At the r2SCAN molecular dynamics level, one impact of a neutral 15 eV Ar atom on Si(100)-(2×1):Cl with one Cl per dimer Si atom (incident along the normal, aimed at a point 0.1 Å from the middle of the widest gap between the top atoms, on a line that passes 1.90 Å from Si 1.2 Å below the top and 0.15 Å from Si 2.5 Å below the top, slab at 0 K, depths below the host's highest atom, negative above it) (remark: the total energy wasn't well conserved; one trajectory, not a mean) shows a ΔPE at 1.3 fs of -0.03 eV, a ΔPE at 8.9 fs of 0.03 eV, a ΔPE at 16.6 fs of 0.36 eV, a ΔPE at 24.4 fs of 1.05 eV, a ΔPE at 32.3 fs of 1.49 eV and a ΔPE at 40.4 fs of 1.13 eV.

At the r2SCAN molecular dynamics level, the recoil ejection of N from the surface of bare β-Si3N4(10-10) (kick along the outward normal to the N atom, which has 2 N-Si bonds to the surface and is outermost, 1.32 nm² cell at 0 K, one trajectory after a recoil of 10.2 eV) shows a ΔPE at 4.73 fs of 2.36 eV, a ΔPE at 10.7 fs of 5.54 eV, a ΔPE at 17.01 fs of 6.36 eV, a ΔPE at 25.98 fs of 7.26 eV, a ΔPE at 36.37 fs of 7.81 eV and a ΔPE at 48.01 fs of 7.80 eV.